{"formula": "BiCrTeO6", "sg": "P-31c", "xc": "r²SCAN+U", "bulk modulus [GPa]": 151}
{"formula": "SrLaMg2Rh", "sg": "P4/mmm", "xc": "r2SCAN meta-GGA", "permittivity at 633 nm (ε1)": 1.8, "permittivity at 633 nm (ε2)": 9.6}